amorphous InGaZnO₄ with a low mass density of 5.24 g cm⁻³, O atom (bonded to 2 In, 1 Ga and 1 Zn; 2.68 Å from the defect) at an O vacancy holding one H (charge -1; as H on metal; the missing O was bonded to 2 In, 1 Ga and 1 Zn; nearest metals Zn at 1.8 Å, Ga at 1.9 Å, In at 2.0 Å, In at 2.6 Å and In at 3.8 Å) by HSE06 on r2SCAN geometries (remark: such values missed their lab check; a learned potential made the glass; it may ionize in a larger cell; metals trap two of the electrons, and in HSE06 such forms are almost never as stable as charge +1) -> quadrupole coupling C_Q of ¹⁷O 3.35 MHz